Formula  Symmetry  Method  ΔHf [eV per atom]
tetragonal BaZrSn  P4/nmm, no. 129  r²SCAN+rVV10  -0.53